Computed values

At the r²SCAN level, the (11-20) surface of IrCo7 (space group R-3m) (6.3 Å film) (remark: doubtful: the cells may be in different spin or electronic states, so their differences needn't come from the stated change) shows a vacuum work function of 4.6 eV.